Computed values

| Crystal | Space group | System | Theory | Remark | Result | measured |
|---|---|---|---|---|---|---|
| PtHf2S2Se4 | P3m1 | - | r2SCAN+rVV10 | - | ΔEf -1.23 eV/atom | - |
| BiIn2SbS2 | Cm | -1% uniaxial deformation along [010] | r2SCAN+D3(BJ) | without LO-TO splitting | maximum zone-center phonon frequency (no LO-TO splitting) 277 cm⁻¹ | - |
| Y2CS | P63/mmc | - | mBEEF | - | ΔEf -1.50 eV/atom | - |
| Pt5Rh | P2/m | - | LDA (VWN) | - | near-Fermi-level density of states (DOS, window half-width ≈ 0.4 eV) 1.582 states/eV per atom | - |
| Ir3Nb | Pm-3m | (001) plane strained biaxially by +2.25% | SCAN | - | theoretical Eg 0.00 eV | - |
| Cs2RbGaF6 | R-3 | - | DD-r2SCANH | - | theoretical Eg 11.89 eV | - |
| Co2CaSi2 | I4/mmm | (001) plane strained biaxially by +2.4% | PET-MAD-S 1.6 (machine-learned potential) | without LO-TO splitting | maximum zone-center phonon frequency (no LO-TO splitting) 367 cm⁻¹ | - |
| zinc-blende CdS | F-43m | - | PET-MAD-S 1.6 (machine-learned potential) | - | modulus of rigidity (Hill average) 14.34 GPa; VRH-averaged elastic modulus E 39.87 GPa; single-crystal elastic constant C11 69.96 GPa; single-crystal elastic constant C12 55.57 GPa; single-crystal elastic constant C44 22.69 GPa; Voigt-Reuss-Hill Poisson ratio ν_VRH 0.390 | CdS (P63mc): Young's modulus 41 GPa (polycrystal, 298 K); CdS (hexagonal, P63mc): shear modulus 15 GPa (polycrystal, 293 K), Poisson's ratio 0.38 (293 K, polycrystal average from single-crystal data) |
| Zn4SSeTe2 | I-42m | - | vdW-DF3-opt1 | - | electron effective mass m* 0.10 m0 | - |
| CrMgO4 | I4_1/amd | - | B3LYP | - | theoretical Eg 3.52 eV | - |
| Mg2SiO4 | P-3m1 | +3.6% uniaxial deformation along [11-20] | HSE06 | - | theoretical Eg 6.55 eV | unstrained Mg2SiO4 (forsterite, olivine, Pnma): band gap 8.8 eV (approximate) |
| Y2AsTe | R-3m | - | PBEsol | without LO-TO splitting | maximum zone-center phonon frequency (no LO-TO splitting) 214 cm⁻¹ | - |